With r²SCAN, we obtain for Co2 Sb1 Te3 (#6) a mean Bader charge (Co) of 0.09 e, a mean Bader charge (Sb) of 0.22 e and a mean Bader charge (Te) of -0.13 e.
With r²SCAN, we obtain for Cs2NaVH6 (P-3m1) a mean Bader basin volume (Cs) of 42.1 Å³, a mean Bader basin volume (Na) of 10.2 Å³, a mean Bader basin volume (V) of 11.2 Å³ and a mean Bader basin volume (H) of 15.5 Å³.
Calculations on O6 Rb3 Sr2 Ta1 (#12) with r²SCAN yield a volume of 17.4 Å³/atom.
Calculations on NaCd(BF4)F2 (C2) with r²SCAN shifted to the HSE06 gap yield an onset of direct absorption at 1 per μm of 7.22 eV, a computed onset above band gap of 0.90 eV, an onset of direct absorption at 10 per μm of 7.66 eV, a direct absorption at 589 nm of 0.00 per μm and an efficiency of an ideal solar cell 0.5 μm thick by direct absorption of 0.0 %.
Calculations on ilmenite-type LiNbO3 (R-3) with r²SCAN yield a hole mass (in the ab plane) of 1.9 m_e and a hole mass (along c) of 3.9 m_e.
With r²SCAN, we obtain for Sn1 Ti2 (#139) a states at the Fermi level of 0.73 per eV per atom.
Calculations on TaRhAl2 (P4/mmm) with r²SCAN yield a resistivity times mean free path along worst axis of 17.3 ×10⁻¹⁶ Ω m².
Calculations on MnAu2F8 (P-1) with r²SCAN+U+rVV10 yield a largest spin moment within a sphere of 3.16 μB.
Calculations on As2 Co3 Sr1 (#2) with r²SCAN yield a states at the Fermi level per eV per atom of its element (Sr 4d) of 0.15, a states at the Fermi level per eV per atom of its element (Co 3d) of 0.60, a states at the Fermi level per eV per atom of its element (As 4s) of 0.018 and a states at the Fermi level per eV per atom of its element (As 4p) of 0.23.
Calculations on Li3 Nd1 Pm2 Te6 (#12) with r²SCAN+rVV10 yield an electron effective mass of 0.38 m_e.
With r²SCAN, we obtain for Ag4 Au4 Sn1 (#139) a bulk modulus of 116 GPa.
With r²SCAN shifted to the HSE06 gap, we obtain for Au1 Na1 O8 S2 (#14) an onset of direct absorption at 1 per μm of 3.60 eV, a computed onset above band gap of 0.08 eV, an onset of direct absorption at 10 per μm of 3.81 eV, a direct absorption at 589 nm of 0.00 per μm and an efficiency of an ideal solar cell 0.5 μm thick by direct absorption of 0.9 %.
Calculations on Ag1 As2 Ba1 Mn1 (#119) with r²SCAN yield a nearest neighbours (Ag–As) of 2.61 Å, a nearest neighbours (Mn–As) of 2.61 Å and a nearest neighbours (Ba–As) of 3.50 Å.
Calculations on Y3Pt4In4 (Immm) with r²SCAN yield a shear modulus of 29.9 GPa, a Young's modulus of 82.3 GPa, a Poisson ratio of 0.38, a density of 10.5 g/cm³, a hydrostatic bulk modulus of 111 GPa and a universal anisotropy index of 1.1.
Calculations on Mg2 Rh1 Zr1 (#139) with r²SCAN yield a states at the Fermi level per eV per atom of its element (Zr 4d) of 0.98 and a states at the Fermi level per eV per atom of its element (Rh 4d) of 0.30.
With r²SCAN, we obtain for N1 P1 Zn1 Zr1 (#166) a distance to the next valence band of 0.00 eV.
Calculations on Am1 Be1 F6 Rb1 (#11) with r²SCAN shifted to the HSE06 gap yield a refractive index at 589 nm (at 45° from a) of 1.48, a refractive index at 589 nm (at 23° from c) of 1.48 and a refractive index at 589 nm (along b) of 1.49.
Calculations on Nb6PtAu (Pm-3) with r²SCAN yield a states at the Fermi level of 1.25 per eV per atom.
With r²SCAN, we obtain for CaCoRhB2 (I-4m2) a quadrupole coupling size (B) of 1.16 MHz and a highest NQR line (B) of 0.580 MHz.
With r²SCAN, we obtain for Al4 Ca1 La1 Pd2 (#38) a unscreened plasma energy of free electrons of 3.71 eV, a least unscreened plasma energy over polarisations of 3.42 eV, a lowest plasmon of 13.13 eV, a plasmonic quality −ε1/ε2 at 633 nm of 0.02, a sunlight absorbed by an opaque piece of 42 % and a daylight through a 10 nm film of 26 %.
With r²SCAN+rVV10, we obtain for Br3 K2 Tl1 (#71) a distance to the next valence band of 1.08 eV.
With r²SCAN, we obtain for As2 Eu1 O8 Zr1 (#12) a nearest neighbours (As–O) of 1.65 Å, a nearest neighbours (Zr–O) of 2.04 Å and a nearest neighbours (Eu–O) of 2.52 Å.
With r²SCAN, we obtain for Al1 La2 Pd2 (#71) a volume of 23.3 Å³/atom.
With r²SCAN, we obtain for Pt3 S6 Sn1 Tl2 (#164) a nearest neighbours (Pt–S) of 2.36 Å, a nearest neighbours (Sn–S) of 2.58 Å and a nearest neighbours (Tl–Pt) of 3.10 Å.
With HSE, we obtain for C₉H₄Ag₂N₂O₃ (#15) a computed least direct gap of 2.51 eV and a computed band gap with spin-orbit coupling of 2.49 eV.
Calculations on C₁₅H₂₀O₃ (#2) with r²SCAN+rVV10 yield an energy above hull of 124 meV/atom, a cohesive energy of 4.74 eV/atom and a density of 1.37 g/cm³.
Calculations on La1 O1 Sb1 Zn1 (#166) with r²SCAN yield a distance to the next valence band of 0.00 eV.
Calculations on Ga5 La2 Pd4 (#69) with r²SCAN yield a mean Bader charge (La) of 1.55 e, a mean Bader charge (Pd) of -0.82 e and a mean Bader charge (Ga) of 0.04 e.
With r²SCAN, we obtain for KDy(CO3)2 (C2/c) an elastic constant (C11) of 101 GPa, an elastic constant (C12) of 96.6 GPa, an elastic constant (C13) of 31.3 GPa, an elastic constant (C22) of 148 GPa, an elastic constant (C23) of 13.2 GPa and an elastic constant (C33) of 84.7 GPa.
With r²SCAN, we obtain for Ba1 Hf1 Ni1 S3 (#11) a states at Fermi level with spin-orbit coupling of 0.14 per eV per atom.
With r²SCAN+U+rVV10 shifted to the HSE06 gap, we obtain for Br6 Mn1 Tl1 V1 (#5) a computed onset above band gap of 0.16 eV, an onset of direct absorption at 10 per μm of 3.94 eV, a direct absorption at 589 nm of 3.5 per μm and an efficiency of an ideal solar cell 0.5 μm thick by direct absorption of 21.7 %.
Calculations on Ca2 Cu1 Sb2 (#36) with r²SCAN+rVV10 yield a resistivity times mean free path along worst axis of 51.2 ×10⁻¹⁶ Ω m².